Computed values

[CCSD(T)//ωB97X-D3(BJ)] the gas-phase dissociative electron attachment e⁻ + SbCl2(SMe) → SbCl2 + SMe⁻ (remark: not checked against measurements): thermodynamic energy threshold E_thr at 0 K = 0.73 eV
[PBEsol at r2SCAN's lattice] zinc-blende Si0.5Ge0.5, B_Ge-H_i associate, an ordered alloy, charge 0, C3v symmetry, local vibrational mode: the 2nd highest of 6, 2-fold degenerate: vibrational wavenumber in the harmonic approximation using a cell with 64 sites and a single k point = 652 1/cm